Computed values

the reaction AlH(CH3)2* → AlH(CH3)* + CH3* on Al-terminated RuAl(100) precovered with 2.5 acac per nm² (1.61 nm² cell, acac: acetylacetonate) was studied in harmonic transition-state theory on optB88-vdW//rev-vdW-DF2 (remark: the same calculation in rev-vdW-DF2 missed its lab check on clean surfaces' barriers; the layer rearranges into a higher form than its reference, and a lower one may exist), where its log10 of the rate constant of the forward reaction in s⁻¹ at 200 °C equals 1.1, its log10 of the rate constant of the forward reaction in s⁻¹ at 300 °C equals 3.1, its log10 of the rate constant of the forward reaction in s⁻¹ at 400 °C equals 4.6, its log10(k_rev/s⁻¹) at 300 °C, per site at unit coverages equals -4.7 and its log10 of the reactive sticking coefficient at 300 °C, neglecting site blocking by the layer equals -2.5.
Within harmonic transition-state theory on optB88-vdW//rev-vdW-DF2, the Ir(100) surface reaction C2(ad) → 2 C(ad) (remark: the same calculation in rev-vdW-DF2 missed its lab check on barriers) is found to have a log10 of the rate constant of the forward reaction in s⁻¹ at 200 °C of 1.2, a log10 of the rate constant of the forward reaction in s⁻¹ at 300 °C of 3.3, a log10 of the rate constant of the forward reaction in s⁻¹ at 400 °C of 4.8 and a log10(k_rev/s⁻¹) at 300 °C, per site at unit coverages of -6.5.
the reaction CH3CH(CH3)OH* → CH3CH(CH2)OH* + H* on Ru(0001) precovered with 5.9 Cl per nm² (1.02 nm² cell) was studied in harmonic transition-state theory on r²SCAN+rVV10//rev-vdW-DF2 (remark: the same calculation in rev-vdW-DF2 missed its lab check on clean surfaces' barriers; may be too fast, as any rise to the separated fragments isn't counted), where its log10 of the rate constant of the forward reaction in s⁻¹ at 200 °C equals 5.4, its log10 of the rate constant of the forward reaction in s⁻¹ at 300 °C equals 6.5 and its log10 of the rate constant of the forward reaction in s⁻¹ at 400 °C equals 7.3.
Within harmonic transition-state theory on rev-vdW-DF2, the reaction NiCp(NO)* → Ni(NO)* + (Cp)* on Ni/Si-terminated NiSi(111) precovered with 2.6 Si per nm² (1.16 nm² surface supercell) (remark: this method missed its lab check on clean surfaces' barriers; an adsorbed state may be short-lived; the path may rise further; only an estimate, as no saddle converged; may be too fast, as any rise to the separated fragments isn't counted) is found to have a log10 of the rate constant of the forward reaction in s⁻¹ at 200 °C of 3.3, a log10 of the rate constant of the forward reaction in s⁻¹ at 300 °C of 5.0 and a log10 of the rate constant of the forward reaction in s⁻¹ at 400 °C of 6.3.
Within harmonic transition-state theory on optB88-vdW//rev-vdW-DF2, dissociation of adsorbed Si2H6 into 2 adsorbed SiH3 on Mo(321) at a F precoverage of 10.8 nm⁻² (1.11 nm² surface supercell) (remark: the same calculation in rev-vdW-DF2 missed its lab check on clean surfaces' barriers; an adsorbate has partly split; an adsorbed state may be short-lived; it may split as it lands; the layer rearranges into a higher form than its reference, and a lower one may exist; the barrier may be too low, as DFT didn't follow the whole path) is found to have a log10 of the rate constant of the forward reaction in s⁻¹ at 200 °C of 5.6, a log10 of the rate constant of the forward reaction in s⁻¹ at 300 °C of 6.9 and a log10 of the rate constant of the forward reaction in s⁻¹ at 400 °C of 7.8.
Within harmonic transition-state theory on rev-vdW-DF2, the reaction Cu(iPr-amd)* → Cu* + iPr-amd* on Al/Cu-terminated η2-CuAl(001) (axes b < c < a) (iPr-amd: N,N'-diisopropylacetamidinate) (remark: this method missed its lab check on barriers) is found to have a log10 of the rate constant of the forward reaction in s⁻¹ at 200 °C of 3.8, a log10 of the rate constant of the forward reaction in s⁻¹ at 300 °C of 5.3, a log10 of the rate constant of the forward reaction in s⁻¹ at 400 °C of 6.4, a log10(k_rev/s⁻¹) at 300 °C, per site at unit coverages of 3.4 and a base-10 logarithm of the reactive sticking coefficient at 300 °C of 0.0.
CH3OH(ads) → CH3O(ads) + H(ads) on Al/Cu-terminated θ-CuAl2(101) was studied in harmonic transition-state theory on RPBE//rev-vdW-DF2, where its log10 of the rate constant of the forward reaction in s⁻¹ at 200 °C equals 9.1, its log10 of the rate constant of the forward reaction in s⁻¹ at 300 °C equals 9.7, its log10 of the rate constant of the forward reaction in s⁻¹ at 400 °C equals 10.2, its log10(k_rev/s⁻¹) at 300 °C, per site at unit coverages equals 2.7 and its base-10 logarithm of the reactive sticking coefficient at 300 °C equals -4.6.
the reaction Al(CH3CH(CH2)CH3)2(iPr-amd)* → Al(CH3CH(CH2)CH3)2* + iPr-amd* on Al-terminated Ni2Al3(10-11) (iPr-amd: N,N'-diisopropylacetamidinate) was studied in harmonic transition-state theory on r²SCAN+rVV10//rev-vdW-DF2 (remark: the same calculation in rev-vdW-DF2 missed its lab check on barriers; the barrier may be far too high, as the path may not begin at the reactant's lowest pose), where its log10 of the rate constant of the forward reaction in s⁻¹ at 200 °C equals 5.7, its log10 of the rate constant of the forward reaction in s⁻¹ at 300 °C equals 7.2, its log10 of the rate constant of the forward reaction in s⁻¹ at 400 °C equals 8.2, its log10(k_rev/s⁻¹) at 300 °C, per site at unit coverages equals -2.3 and its base-10 logarithm of the reactive sticking coefficient at 300 °C equals -0.2.
the elementary step Co(CH2CHCH2)(CO)3* → Co(CO)3* + CH2CHCH2* on the Co/Si termination of CoSi(100) in the presence of 14.1 preadsorbed Si atoms/nm² (1.56 nm² surface supercell) was studied in harmonic transition-state theory on rev-vdW-DF2 (remark: this method missed its lab check on clean surfaces' barriers; the surface itself rearranges; the barrier may be far too high, as the path may not begin at the reactant's lowest pose; DFT didn't follow the whole path; may be too fast, as any rise to the separated fragments isn't counted), where its log10 of the rate constant of the forward reaction in s⁻¹ at 200 °C equals 1.7, its log10 of the rate constant of the forward reaction in s⁻¹ at 300 °C equals 4.0 and its log10 of the rate constant of the forward reaction in s⁻¹ at 400 °C equals 5.5.
the reaction Zr(C2H4)I3* → ZrI3* + C2H4* on Al-terminated D023-ZrAl3(110) was studied in harmonic transition-state theory on optB88-vdW//rev-vdW-DF2 (remark: the same calculation in rev-vdW-DF2 missed its lab check on barriers; no saddle was found on the path), where its log10 of the rate constant of the forward reaction in s⁻¹ at 200 °C equals 8.0, its log10 of the rate constant of the forward reaction in s⁻¹ at 300 °C equals 9.1, its log10 of the rate constant of the forward reaction in s⁻¹ at 400 °C equals 9.8 and its log10(k_rev/s⁻¹) at 300 °C, per site at unit coverages equals 11.1.
HCOOH(ads) → COOH(ads) + H(ads) on Rh(111) with 1.3 nm⁻² of preadsorbed hexafluoroacetylacetonate (1.57 nm² cell, hfac: hexafluoroacetylacetonate) was studied in harmonic transition-state theory on RPBE//rev-vdW-DF2, where its log10 of the rate constant of the forward reaction in s⁻¹ at 200 °C equals 7.3, its log10 of the rate constant of the forward reaction in s⁻¹ at 300 °C equals 8.2, its log10 of the rate constant of the forward reaction in s⁻¹ at 400 °C equals 8.9 and its log10(k_rev/s⁻¹) at 300 °C, per site at unit coverages equals 3.9.
the reaction NiCp(NO)* → Ni(NO)* + (Cp)* on Si-terminated NiSi2(111) precovered with 2.6 N(CH3)2 per nm² (1.15 nm² surface supercell) was studied in harmonic transition-state theory on RPBE//rev-vdW-DF2 (remark: may be too fast, as any rise to the separated fragments isn't counted; the reactant is unbound in this method, so this means little), where its log10 of the rate constant of the forward reaction in s⁻¹ at 200 °C equals 7.7, its log10 of the rate constant of the forward reaction in s⁻¹ at 300 °C equals 8.6 and its log10 of the rate constant of the forward reaction in s⁻¹ at 400 °C equals 9.2.
Within harmonic transition-state theory on rev-vdW-DF2, the reaction Co(CO)3(NO)* → Co(CO)3* + NO* on Si-terminated CoSi2(111) precovered with 2.7 N(CH3)2 per nm² (1.12 nm² surface supercell) (remark: this method missed its lab check on clean surfaces' barriers; DFT didn't follow the whole path; may be too fast, as any rise to the separated fragments isn't counted) is found to have a log10 of the rate constant of the forward reaction in s⁻¹ at 200 °C of 9.0, a log10 of the rate constant of the forward reaction in s⁻¹ at 300 °C of 9.4 and a log10 of the rate constant of the forward reaction in s⁻¹ at 400 °C of 9.7.
the reaction TiO(CH3CH(CH3)O)3* → Ti(CH3CH(CH3)O)3* + O* on N/Ti-terminated TiN(100) was studied in harmonic transition-state theory on rev-vdW-DF2 (remark: this method missed its lab check on barriers), where its log10 of the rate constant of the forward reaction in s⁻¹ at 200 °C equals -12.5, its log10 of the rate constant of the forward reaction in s⁻¹ at 300 °C equals -7.8 and its log10 of the rate constant of the forward reaction in s⁻¹ at 400 °C equals -4.6.
Within harmonic transition-state theory on optB88-vdW//rev-vdW-DF2, adsorbed Mo(PF3)3 splitting into adsorbed Mo(PF3)2 and PF3 on tetragonal MoSi2(110) with Mo/Si termination (remark: the same calculation in rev-vdW-DF2 missed its lab check on barriers; a ligand is bound by another atom than usual; no saddle, and the path may rise further) is found to have a log10 of the rate constant of the forward reaction in s⁻¹ at 200 °C of 11.3, a log10 of the rate constant of the forward reaction in s⁻¹ at 300 °C of 11.5, a log10 of the rate constant of the forward reaction in s⁻¹ at 400 °C of 11.7 and a log10(k_rev/s⁻¹) at 300 °C, per site at unit coverages of 12.1.
Within harmonic transition-state theory on optB88-vdW//rev-vdW-DF2, the reaction Ti(CH3CH(CH3)O)3(CH3C(CH3)O)* → Ti(CH3CH(CH3)O)3* + CH3C(CH3)O* on Si/Ti-terminated Ti5Si3(0001) (remark: the same calculation in rev-vdW-DF2 missed its lab check on barriers; the program warned about an electronic state) is found to have a log10 of the rate constant of the forward reaction in s⁻¹ at 200 °C of 10.9, a log10 of the rate constant of the forward reaction in s⁻¹ at 300 °C of 11.4, a log10 of the rate constant of the forward reaction in s⁻¹ at 400 °C of 11.8 and a log10(k_rev/s⁻¹) at 300 °C, per site at unit coverages of -3.9.
the surface step H2* → 2 H* over Al-terminated Al3Ta(110) carrying 8.6 Cl per nm² (1.4 nm² surface supercell) was studied in harmonic transition-state theory on optB88-vdW//rev-vdW-DF2 (remark: the same calculation in rev-vdW-DF2 missed its lab check on clean surfaces' barriers; the surface itself rearranges; the layer has a lower arrangement that the search missed; may include a further rebuilding of the surface; the saddle is mainly another motion than the bond's breaking), where its log10 of the rate constant of the forward reaction in s⁻¹ at 200 °C equals 2.0, its log10 of the rate constant of the forward reaction in s⁻¹ at 300 °C equals 3.5 and its log10 of the rate constant of the forward reaction in s⁻¹ at 400 °C equals 4.6.
surface decomposition of SiHF2* to SiF2* + H* on the Si termination of Mo5Si3(110) was studied in harmonic transition-state theory on rev-vdW-DF2 (remark: this method missed its lab check on barriers), where its log10 of the rate constant of the forward reaction in s⁻¹ at 200 °C equals 5.2, its log10 of the rate constant of the forward reaction in s⁻¹ at 300 °C equals 6.7, its log10 of the rate constant of the forward reaction in s⁻¹ at 400 °C equals 7.7 and its log10(k_rev/s⁻¹) at 300 °C, per site at unit coverages equals 5.8.
the elementary step SiI3CH3* → CH3* + SiI3* over Si/Ti-terminated C54-TiSi2(131) with lattice axes ordered a < b < c was studied in harmonic transition-state theory on rev-vdW-DF2 (remark: this method missed its lab check on barriers; an adsorbate has partly split; it probably has a faster way to split; only an estimate, as no saddle converged), where its log10 of the rate constant of the forward reaction in s⁻¹ at 200 °C equals 6.0, its log10 of the rate constant of the forward reaction in s⁻¹ at 300 °C equals 7.2 and its log10 of the rate constant of the forward reaction in s⁻¹ at 400 °C equals 8.0.
Within harmonic transition-state theory on r²SCAN+rVV10//rev-vdW-DF2, the reaction Ti(N(CH3)2)2Cl2* → Ti(CH3NCH2)(N(CH3)2)Cl2* + H* on Al-terminated γ-TiAl(110) precovered with 7.3 Cl per nm² (1.37 nm² surface supercell) (remark: the same calculation in rev-vdW-DF2 missed its lab check on clean surfaces' barriers; the surface itself rearranges; the layer rearranges into a lower form than its reference; the layer has a lower arrangement that the search missed; the barrier may be too high, as the path starts above the reactants' lowest state; counts from the reactant's rearranged layer; the top may be too high, as its layer is in a higher form than the reactant's; the search may have missed a lower arrangement of the layer; may include a further rebuilding of the surface; the layer is metastable; the barrier may be too low, as DFT didn't follow the whole path; the slab's lower magnetic state isn't used; may be too fast, as any rise to the separated fragments isn't counted) is found to have a log10 of the rate constant of the forward reaction in s⁻¹ at 200 °C of 1.7, a log10 of the rate constant of the forward reaction in s⁻¹ at 300 °C of 3.0 and a log10 of the rate constant of the forward reaction in s⁻¹ at 400 °C of 3.9.
Within harmonic transition-state theory on optB88-vdW//rev-vdW-DF2, the reaction Pt(CH2CHCH2)2* → Pt(CH2CHCH2)(CH2CHCH)* + H* on Si-terminated PtSi(011) (axes b < a < c) precovered with 3.8 CH3 per nm² (1.58 nm² surface supercell) (remark: the same calculation in rev-vdW-DF2 missed its lab check on clean surfaces' barriers; the layer rearranges into a higher form than its reference, and a lower one may exist; the barrier may be too high, as the path starts above the reactants' lowest state; the barrier may be too low, as DFT didn't follow the whole path; may be too fast, as any rise to the separated fragments isn't counted) is found to have a log10 of the rate constant of the forward reaction in s⁻¹ at 200 °C of -0.4, a log10 of the rate constant of the forward reaction in s⁻¹ at 300 °C of 2.0 and a log10 of the rate constant of the forward reaction in s⁻¹ at 400 °C of 3.7.
the reaction Al(C2H5)(EtCp)* → Al(EtCp)* + C2H5* on Al-terminated NiAl(100) was studied in harmonic transition-state theory on rev-vdW-DF2 (remark: this method missed its lab check on barriers; an adsorbate's ring lies on the surface, and has nearly left its metal; the saddle is mainly another motion than the bond's breaking), where its log10 of the rate constant of the forward reaction in s⁻¹ at 200 °C equals 6.3, its log10 of the rate constant of the forward reaction in s⁻¹ at 300 °C equals 7.3, its log10 of the rate constant of the forward reaction in s⁻¹ at 400 °C equals 8.0 and its log10(k_rev/s⁻¹) at 300 °C, per site at unit coverages equals 3.9.
Within harmonic transition-state theory on r²SCAN+rVV10//rev-vdW-DF2, the reaction SiH3CH3* → SiH2CH3* + H* on Si-terminated NbSi2(10-12) precovered with 7.8 CH3O per nm² (1.53 nm² surface supercell) (remark: the same calculation in rev-vdW-DF2 missed its lab check on clean surfaces' barriers; the surface itself rearranges; an adsorbed state may be short-lived; the layer rearranges into a higher form than its reference, and a lower one may exist; the barrier may be far too high, as the top wasn't joined to the reactant; no saddle, as the path falls straight to the products) is found to have a log10 of the rate constant of the forward reaction in s⁻¹ at 200 °C of -2.1, a log10 of the rate constant of the forward reaction in s⁻¹ at 300 °C of 0.0, a log10 of the rate constant of the forward reaction in s⁻¹ at 400 °C of 1.5 and a log10(k_rev/s⁻¹) at 300 °C, per site at unit coverages of 5.9.
Ta(CH3O)4N* dissociation into Ta(CH3O)4* and N* on the N-terminated ε-TaN(10-11) surface was studied in harmonic transition-state theory on r²SCAN+rVV10//rev-vdW-DF2 (remark: the same calculation in rev-vdW-DF2 missed its lab check on barriers; the saddle has no imaginary mode on a rigid slab; the barrier may be too low, as DFT didn't follow the whole path), where its log10 of the rate constant of the forward reaction in s⁻¹ at 200 °C equals 4.1, its log10 of the rate constant of the forward reaction in s⁻¹ at 300 °C equals 5.6, its log10 of the rate constant of the forward reaction in s⁻¹ at 400 °C equals 6.7 and its log10(k_rev/s⁻¹) at 300 °C, per site at unit coverages equals 4.8.
Within harmonic transition-state theory on optB88-vdW//rev-vdW-DF2, the reaction Al(CH3)2Cl* → Al(CH3)2* + Cl* on Al/Sc-terminated Al3Sc(111) precovered with 2.5 Me-amd per nm² (2.03 nm² cell, Me-amd: N,N'-dimethylacetamidinate) (remark: the same calculation in rev-vdW-DF2 missed its lab check on clean surfaces' barriers; may be too fast, as any rise to the separated fragments isn't counted) is found to have a log10 of the rate constant of the forward reaction in s⁻¹ at 200 °C of 8.7, a log10 of the rate constant of the forward reaction in s⁻¹ at 300 °C of 9.3, a log10 of the rate constant of the forward reaction in s⁻¹ at 400 °C of 9.8 and a log10 of the reactive sticking coefficient at 300 °C, neglecting site blocking by the layer of 0.0.
Within harmonic transition-state theory on RPBE//rev-vdW-DF2, the reaction Hf(N(CH3)2)3(NH2)(Cp)* → Hf(HN(CH3)2)(N(CH3)2)2Cp(NH)* on Hf/N-terminated HfN(100) (remark: a much lower path may exist) is found to have a log10 of the rate constant of the forward reaction in s⁻¹ at 200 °C of 4.4, a log10 of the rate constant of the forward reaction in s⁻¹ at 300 °C of 6.1, a log10 of the rate constant of the forward reaction in s⁻¹ at 400 °C of 7.3 and a log10(k_−1/s⁻¹), reverse step, T = 300 °C of 1.2.